Calculated properties

According to r2SCAN+rVV10, an unsupported 8-cation-layer Hf0.5Zr0.5O2 (011) slab cleaved from the antipolar Pbca phase (indices in the a, b, c = 10.0, 5.2, 5.1 Å setting, Hf/Zr alternating plane by plane, after adsorption of 6 H2O per side per 73 Å² cell) (remark: not checked against measurements; some molecules are loosely bound and turn easily; sensitive to the arrangement of H) has a mean bond length of oxygen with 3 cation neighbours on the face of lower vacuum level E_vac of 2.12 Å, an average QTAIM atomic charge of O coordinated to 3 cations at the surface with the lower vacuum level of -1.31 e, an avg. bond length of OH bound to 1 cation (lower-E_vac face) of 2.17 Å, a mean q_Bader of OH bound to 1 cation (face with lower E_vac) of -0.71 e, a mean bond length of OH with 2 nearest-neighbour cations at the face of lower vacuum energy of 2.16 Å and an avg. Bader charge of 2-fold cation-coordinated OH on the slab face with lower E_vac of -0.70 e.